Calculated properties

formula; space group; functional; remark; excess enthalpy over a mechanical mixture of Cm Ga₂Al₃As₂Sb₃ and Cm Ga₂Al₃As₂P₃ [meV/atom]
Ga2Al3As2SbP2; Cm; DFT-HSE06; doubtful: it includes the strain energy of another functional's geometry; 22.21